Simulation summary

compound; symmetry; system; method; remark; result
Ba3ScTi2O9; P-3m1; -; PBEsol; -; "density of electronic states g(E) within roughly 0.4 eV on either side of the Fermi level 0.554 states/eV per atom; spin polarization ratio near the Fermi energy -13.98 %; highest spin moment of any atom 0.083 Bohr magnetons"
SnSi3Ge2C2; Pm; -; PBEsol; doubtful; density of electronic states g(E) within roughly 0.4 eV on either side of the Fermi level 0.298 states/eV per atom
LaNiO₃; R3̄c, no. 167; -; AM05; -; "density of electronic states g(E) within roughly 0.4 eV on either side of the Fermi level 0.531 states/eV per atom; highest spin moment of any atom 0.001 Bohr magnetons"
PtSe; P6₃/mmc, no. 194; -; mBEEF; -; density of electronic states g(E) within roughly 0.4 eV on either side of the Fermi level 0.523 states/eV per atom
Co₄Ni₄Cu₅Ru; Pm, no. 6; -; HSE06; -; "density of electronic states g(E) within roughly 0.4 eV on either side of the Fermi level 0.316 states/eV per atom; spin polarization ratio near the Fermi energy -25.02 %; highest spin moment of any atom 2.071 Bohr magnetons"
TiMo₃S₅Se₃; Cm, no. 8; point defect Sb_Se (site 2 of 3), 1 in every 6 substituted; HSE06; -; density of electronic states g(E) within roughly 0.4 eV on either side of the Fermi level 0.357 states/eV per atom
HfSb2; P4/nmm; -; OFR2; doubtful; density of electronic states g(E) within roughly 0.4 eV on either side of the Fermi level 0.343 states/eV per atom
W₃B₂; P4/mbm, no. 127; neutral point defect V_W (6-fold site), simulation box of 30 atoms; HSE06; -; density of electronic states g(E) within roughly 0.4 eV on either side of the Fermi level 0.331 states/eV per atom
Ta₃Ti₂VC₆; P1̄, no. 2; -; r2SCAN+rVV10+SOC; -; density of electronic states g(E) within roughly 0.4 eV on either side of the Fermi level 0.344 states/eV per atom
HfCo₈; I4/mmm, no. 139; point defect Ir_Co (next to 10 Co and 2 Hf), 1 in every 24 substituted; BEEF-vdW; -; "density of electronic states g(E) within roughly 0.4 eV on either side of the Fermi level 1.065 states/eV per atom; spin polarization ratio near the Fermi energy -62.80 %; total magnetic moment per cell 32.59 Bohr magnetons; highest spin moment of any atom 1.521 Bohr magnetons"
Hf2Nb4CN5; P3m1; neutral Nb vacancy (site 1 of 4), 48-atom cell; HSE06; -; density of electronic states g(E) within roughly 0.4 eV on either side of the Fermi level 0.217 states/eV per atom
W₂Ir₃RhAl₂; I4mm, no. 107; -; r2SCAN; -; "density of electronic states g(E) within roughly 0.4 eV on either side of the Fermi level 0.278 states/eV per atom; polycrystalline shear modulus in the Voigt-Reuss-Hill approximation 177.3 GPa; VRH Young's modulus 442.2 GPa; mixing energy relative to WRh₂Al and WIr₂Al in the P4/mmm structure -4.531 meV/atom; polycrystalline Poisson's ratio ν (Hill average) 0.247; polycrystalline longitudinal elastic wave velocity v_l 5.701 km/s"